Calculated properties

DD-RSH-CAM gives Zn on Bi's site in rhombohedral Bi2Te3 (R-3m) (remark: this method missed its lab check) a highest stable charge state of 0.00 e and a minimum stable charge state of -1 e. PBE0-D3(BJ)/SMD//B3LYP-D4 gives the aqueous SiF3-OSiH3 + HF2⁻ reaction (Si–O cleavage, SiO2 cluster model) (associative attack at 1 molar etchant, with 4 more water molecules included explicitly) (remark: this method missed its lab check) a G(product complex) − G(separated reactants) at 25 °C of -35.4 kJ/mol. r2SCAN gives potassium incorporated on the gallium sublattice (K_Ga) in monoclinic gallium(III) oxide (Ga sublattice position coordinated by 6 O atoms, mean separation 2.00 Å, total spin magnetization 0 μB (charge state 0), 1 μB (charge state -1)) (remark: one charge is never the lowest (negative U); this method missed its lab check) a transition level ε(0/-1) measured from the VBM of 0.55 eV and a transition level ε(0/-1) measured down from the CBM of 2.48 eV. PBEsol on HSE06 geometries predicts that hydrogen at an interstitial site neighboring aluminum incorporated on the silicon sublattice (H_i–Al_Si) in zircon (ZrSiO4) (charge +1, spin 1/2, about C1 symmetry, nucleus: Zr with 8 O at 2.06 to 2.32 Å, 2.23 Å from the atom with the most spin) (remark: the isotropic part lacks core polarization) has an anisotropic component (A∥ − A_iso)/2 of the ⁹¹Zr hyperfine tensor of 0.28 MHz. HSE06 predicts that a C atom (bonded to 1 O at 1.34 Å and 2 C at 1.48 to 1.50 Å; 0.5 Å from the defect's centre; 0.8 Å into the 4H-SiC from the interface) at a Si vacancy (charge +2; 0.7 Å into the 4H-SiC from the interface) in a stack of SiO2 on 4H-SiC(11-20) (remark: one small model of the interface; includes a wider rearrangement of the stack; atoms move off their sites) has a ground-state IAO charge of C of 0.42 e. G0W0@ωB97X-D3(BJ)//ωB97X-D3(BJ) predicts that gaseous GaCl2(OH2) (name: aquadichlorogallium) (remark: not checked against measurements) has an ionization energy of occupied level 7, counted from the highest, degenerate levels grouped of 12.3 eV, an ionization energy of occupied level 8, counted from the highest, degenerate levels grouped of 12.8 eV, an ionization energy of occupied level 9, counted from the highest, degenerate levels grouped of 13.6 eV, an ionization energy of occupied level 10, counted from the highest, degenerate levels grouped of 14.0 eV, an ionization energy of occupied level 11, counted from the highest, degenerate levels grouped of 15.7 eV and an ionization energy of occupied level 12, counted from the highest, degenerate levels grouped of 17.3 eV. r²SCAN with semicore states gives an In atom (bonded to 5 O at 2.07 to 2.34 Å) in amorphous indium gallium oxide with an atomic In:Ga ratio of 2:1 (quenched, defect-free, sample ID 6) (remark: such values missed their lab check, which had only other elements; a learned potential made the glass) a quadrupole coupling constant C_Q of ¹¹⁵In of -135 MHz. PBEsol ΔSCF on r²SCAN geometries gives mercury incorporated on the gallium sublattice (Hg_Ga) in gallium(III) nitride (GaN) (charge -1, atom: N with 3 Ga at 1.89 to 1.90 Å and 1 Hg at 2.23 Å, 2.2 Å from the defect) (remark: such values missed their lab check) a N 1s core-level shift relative to the perfect crystal of -0.96 eV.